Task: estimate the HISS result for a Cd substitutional on Hf in monoclinic HfO$_2$ (spin magnetic moments of 1 and 0 μB in charge states -1 and -2, respectively) (remark: one charge is never the lowest (negative U); such values missed their lab check).
Answer: emission bandwidth at 0 K for electron capture by a center of charge -1 0.57 eV

Task: estimate the HISS result for Ga on Si's site in 4H-SiC [P63mc] (on the hexagonal site of Si, net spin 1 μB at charge 0 and 0 μB at charge -1) (remark: such values missed their lab check).
Answer: emission bandwidth at 0 K for electron capture by a center of charge 0 0.46 eV

Task: estimate the r²SCAN result for Te on Si's site next to a vacancy of Si in diamond cubic Si [Fd-3m] (net spin 1 μB at charge +1 and 2 μB at charge 0) (remark: the spin is unsure; such values missed their lab check).
Answer: emission bandwidth at 0 K for electron capture by a center of charge +1 0.11 eV

Task: estimate the HSE06 result for a Rh substitutional on Si in β-Si$_3$N$_4$ (spin magnetic moments of 0 and 1 μB in charge states -3 and -4, respectively) (remark: one charge is never the lowest (negative U); the spin is unsure; an unsure charge correction; such values missed their lab check).
Answer: free-to-bound emission linewidth at 0 K (hole capture in charge state -4) 0.53 eV

Q: What does HISS give for a Re substitutional on Ga in wurtzite GaN [P6$_3$mc, #186] (spin magnetic moments of 0 and 1 μB in charge states +4 and +3, respectively) (remark: an unsure charge correction; such values missed their lab check)?
A: The emission bandwidth at 0 K for electron capture by a center of charge +4 is 0.46 eV.

Q: What does DD-r²SCAN give for an O vacancy defect in sapphire (Al$_2$O$_3$) (spin magnetic moments of 0 and 1 μB in charge states +2 and +1, respectively) (remark: such values missed their lab check)?
A: The emission bandwidth at 0 K for electron capture by a center of charge +2 is 0.78 eV and the free-to-bound emission linewidth at 0 K (hole capture in charge state +1) is 0.79 eV.

Task: estimate the HISS result for Hg on Ga's site in β-Ga2O3 [C2/m] (on the Ga site with 6 O neighbours at a mean 2.00 Å, net spin 1 μB at charge 0 and 0 μB at charge -1) (remark: such values missed their lab check).
Answer: emission bandwidth at 0 K for electron capture by a center of charge 0 0.53 eV

Q: What does HSE06 give for a Mg substitutional on Si in α-quartz SiO$_2$ [P3$_2$21, #154] (spin magnetic moments of 1 and 0 μB in charge states -1 and -2, respectively) (remark: such values missed their lab check)?
A: The emission bandwidth at 0 K for electron capture by a center of charge -1 is 0.68 eV and the free-to-bound emission linewidth at 0 K (hole capture in charge state -2) is 0.51 eV.

Q: What does HISS give for interstitial Ga in InGaZnO$_4$ [P2/m, #10] (cation-ordered cell, M = 1 μB at charge +2, M = 0 μB at charge +1, metastable structure in charge state +1) (remark: one charge is never the lowest (negative U); the same atoms are lower as another defect; such values missed their lab check)?
A: The free-to-bound emission linewidth at 0 K (hole capture in charge state +1) is 0.57 eV.

Task: estimate the HSE06 result for an In vacancy defect in CuAu-I ordered In$_{0.5}$Ga$_{0.5}$As (spin magnetic moments of 2 and 1 μB in charge states -1 and -2, respectively) (remark: such values missed their lab check).
Answer: free-to-bound emission linewidth at 0 K (hole capture in charge state -2) 0.09 eV